## ordered AlSb₀.₅As₀.₅ in Cmmm, no. 65, periodic 3/3 multilayer
GGA-PBEsol results
median ħω of optical transitions: 3.734 eV

## chalcopyrite CuGaS₂ in I4̄2d, no. 122
PBEsol+D3(BJ) results
median ħω of optical transitions: 4.658 eV